DFT results

CuAu-ordered CuAlSe2 (P-4m2), Pb substituting for Cu, 1 in 8 / HSE06+D3(BJ) (remark: doubtful: it includes the strain energy of another functional's geometry) / substitution energy E_sub: 2.74 eV
NiBa2SbO6 (Fm-3m, cubic), Sn_Sb, sublattice concentration 1/4 / GGA-PBEsol / substitution energy E_sub: 0.40 eV
Ir3MoZr4 (I4/mmm, tetragonal), Fe_Ir (site 2 of 2), sublattice concentration 1/12 / PET-OMat-S (machine-learned potential) / substitution energy E_sub: 1.27 eV
Ca5P8 (C2/m, monoclinic), K_Ca (site 1 of 3), sublattice concentration 1/10 / vdW-DF3-opt2 / substitution energy E_sub: 2.68 eV